vdW-DF2 predicts that CO2 adsorbed on bare Mo(110) (coverage 0.89 per nm², intact) (remark: the same calculation in r2SCAN+rVV10 missed its lab check; at best metastable, as a reacted form is lower in r2SCAN+rVV10) has an adsorption energy (negative if bound) of -0.90 eV.

r2SCAN+rVV10//rev-vdW-DF2 gives AlHCl2 on W(110) (remark: the same calculation in rev-vdW-DF2 missed its lab check) an adsorption energy (negative if bound) of -3.38 eV and a formation energy (against Al(s), HCl(g) and H2(g)) of -5.06 eV.

r2SCAN+rVV10 gives HfCl4 adsorbed on TiN(111) terminated by a NH monolayer that continues the N sublattice (intact molecule, surface coverage 1.08 nm^-2) (remark: not checked against measurements; an idealized termination) an adsorption energy (negative if bound) of -1.57 eV.

r2SCAN+rVV10 gives [AlMe2Cl]2 adsorbed on bare Cu(111) (intact molecule, surface coverage 0.67 nm^-2) (remark: this method missed its lab check; at best metastable, as a reacted form is lower in r2SCAN+rVV10) an adsorption energy (negative if bound) of -0.71 eV.

HSE06-D3//r2SCAN+rVV10 gives C2H6 on trimethylsilylated α-cristobalite SiO2(101) (2.4 OSiMe3 and 2.4 OH per nm²) (intact molecule, surface coverage 0.61 nm^-2) (remark: not checked against measurements; one of several forms of this termination) an adsorption energy (negative if bound) of -0.32 eV.

RPBE//rev-vdW-DF2 gives Ru(acac)2(CO)2 adsorbed on Ru(0001) precovered with 7.5 H per nm² (1.59 nm² cell, acac: acetylacetonate) (remark: the same calculation in rev-vdW-DF2 missed its lab check on clean surfaces) an adsorption energy (negative if bound) of 0.77 eV and a change in adsorption energy from the clean surface (positive if weaker) of 0.24 eV.

ωB97M-V//r2SCAN+rVV10 predicts that HfCp2Cl2 adsorbed on 4H-SiC(0001), with one OH on each top Si atom (intact molecule, surface coverage 1.02 nm^-2) (remark: not checked against measurements; an idealized termination) has an adsorption energy (negative if bound) of -0.81 eV.

RPA@PBEsol//r2SCAN+rVV10 gives acetic acid adsorbed on bare monoclinic HfO2(001) (intact molecule, surface coverage 0.95 nm^-2) (remark: not checked against measurements; the surface is metastable, as it has a lower form; at best metastable, as a reacted form is lower in r2SCAN+rVV10; a bond of the surface opens) an adsorption energy (negative if bound) of -2.75 eV.

rev-vdW-DF2//r2SCAN+rVV10 predicts that Cl2 adsorbed on Si(100)-(2×1), with one NH2 and one H on each dimer, and every NH2 on the same side of the row (coverage 0.85 per nm², intact) (remark: not checked against measurements; at best metastable, as a reacted form is lower in r2SCAN+rVV10) has an adsorption energy (negative if bound) of -0.69 eV.

RPBE-D3//r2SCAN+rVV10 gives SiMe4 adsorbed on bare α-Al2O3(0001) (coverage 0.73 per nm², intact) (remark: not checked against measurements) an adsorption energy (negative if bound) of -0.72 eV.

rev-vdW-DF2//r2SCAN+rVV10 gives atomic F adsorbed on fluorinated anatase TiO2(001), with 4.7 terminal F per nm² (coverage 0.78 per nm²) (remark: not checked against measurements; distant slab atoms move, so it may depend on the cell's size; the real surface's reconstruction is left out) an adsorption energy (negative if bound) of -2.11 eV and an adsorption energy (against half a free F2 molecule) of -0.93 eV.

RPBE//rev-vdW-DF2 predicts that CO on O-precovered Ir(111) (5.8 O/nm²) (lateral cell area: 1.03 nm²) (remark: the same calculation in rev-vdW-DF2 missed its lab check on clean surfaces) has an adsorption energy (negative if bound) of -1.66 eV and a change in adsorption energy from the clean surface (positive if weaker) of 0.14 eV.

rev-vdW-DF2 gives AlF3 on Rh(111) (remark: this method missed its lab check) an adsorption energy (negative if bound) of -1.26 eV and a formation energy (against Al(s), HF(g) and H2(g)) of -4.98 eV.

vdW-DF2 gives SiMe3(NMe2) adsorbed on Co(0001), with a full layer of H in fcc hollows (intact molecule, surface coverage 1.19 nm^-2) (remark: not checked against measurements) an adsorption energy (negative if bound) of -0.56 eV.

RPBE-D3//r2SCAN+rVV10 predicts that SiMe3(NHSiMe3) adsorbed on hydroxylated bixbyite Y2O3(111), with 3.1 bridging OH per nm² (intact molecule, surface coverage 0.52 nm^-2) (remark: not checked against measurements) has an adsorption energy (negative if bound) of -0.92 eV.

r2SCAN+rVV10 predicts that HfCp(NMe2)3 adsorbed on bare NiAl(110) (coverage 1.08 per nm², intact) (remark: this method missed its lab check) has an adsorption energy (negative if bound) of -1.23 eV.

ωB97M-V//r2SCAN+rVV10 predicts that W(CO)6 adsorbed on Ge(100)-(2×1), with one Cl on each dimer atom (coverage 0.78 per nm², intact) (remark: not checked against measurements) has an adsorption energy (negative if bound) of -0.60 eV.

rev-vdW-DF2 gives Al(CH3CH(CH2)CH3)3 adsorbed on Al-terminated γ-TiAl(110) (remark: this method missed its lab check; some starts fell apart, so it may be short-lived) an adsorption energy (negative if bound) of -1.12 eV and a formation energy (against Al(s), CH4(g) and H2(g)) of 6.68 eV.

r2SCAN+rVV10 gives Zr(NMe2)4 adsorbed on hydroxylated rutile SnO2(110), with 4.7 terminal OH and 4.7 bridging OH per nm² (intact molecule, surface coverage 0.78 nm^-2) (remark: not checked against measurements; the gap nearly closes, so it's sensitive to the cell and method; depends on the slab's thickness; at best metastable, as a reacted form is lower in r2SCAN+rVV10) an adsorption energy (negative if bound) of -1.07 eV.

HSE06-D3//r2SCAN+rVV10 gives SiCl4 on AlN(10-10) capped by one F per surface Al and one H per surface N (intact molecule, surface coverage 1.08 nm^-2) (remark: not checked against measurements) an adsorption energy (negative if bound) of -0.55 eV.

RPBE//rev-vdW-DF2 gives AlH3(N(CH3)3) adsorbed on Al-terminated θ-CuAl2(001) precovered with 1.1 acac per nm² (1.83 nm² cell, acac: acetylacetonate) (remark: the same calculation in rev-vdW-DF2 missed its lab check on clean surfaces) an adsorption energy (negative if bound) of -0.78 eV.

RPBE//rev-vdW-DF2 gives Hacac adsorbed on Sc/Si-terminated ScSi(010) (axes c < a < b) (Hacac: acetylacetone (enol)) (remark: the same calculation in rev-vdW-DF2 missed its lab check; the program warned about an electronic state) an adsorption energy (negative if bound) of -1.31 eV and a formation energy (against CH4(g), H2O(g) and H2(g)) of 4.80 eV.

optB88-vdW//rev-vdW-DF2 predicts that CH4 adsorbed on Si-terminated ZrSi2(021) (axes c < a < b) (remark: the same calculation in rev-vdW-DF2 missed its lab check) has an adsorption energy (negative if bound) of -0.16 eV.

rev-vdW-DF2 gives CoCp2 adsorbed on bare NiSi(010), in the setting Pnma, whose b is the shortest axis (intact molecule, surface coverage 0.89 nm^-2) (remark: not checked against measurements; partly dissociated, with a bond stretched by over 18%; the thin slab distorts; the surface is metastable, as it has a lower form) an adsorption energy (negative if bound) of -1.42 eV.

RPBE-D3//r2SCAN+rVV10 gives HF on the fluorinated β-Ga2O3(010) surface carrying 2.9 terminal and 8.7 bridging F atoms per nm² (intact molecule, surface coverage 0.73 nm^-2) (remark: not checked against measurements; the surface is metastable, as it has a lower form) an adsorption energy (negative if bound) of -0.88 eV.

rev-vdW-DF2 predicts that HNMe2 adsorbed on bare θ-TaN(0001), ending in Ta (intact molecule, surface coverage 1.12 nm^-2) (remark: the same calculation in r2SCAN+rVV10 missed its lab check; the surface is metastable, as it has a lower form) has an adsorption energy (negative if bound) of -1.36 eV.

RPBE-D3//r2SCAN+rVV10 predicts that atomic H adsorbed on Si0.5Ge0.5(100)-(2×1), with one Cl on each dimer atom (0.82/nm² coverage) (remark: not checked against measurements; one random arrangement of the alloy; a bond of the surface opens) has an adsorption energy (negative if bound) of -1.50 eV and an adsorption energy (against half a free H2 molecule) of 0.79 eV.

RPBE-D3//r2SCAN+rVV10 gives Si(nPr)Cl3 adsorbed on β-Si3N4(0001) with 6.0 F and 6.0 NH per nm² (intact molecule, surface coverage 0.67 nm^-2) (remark: not checked against measurements) an adsorption energy (negative if bound) of -0.49 eV.

HSE06-D3//r2SCAN+rVV10 predicts that HfCl4 on the bare MgO(100) surface (intact molecule, surface coverage 0.71 nm^-2) (remark: not checked against measurements; a bond of the surface opens) has an adsorption energy (negative if bound) of -2.95 eV.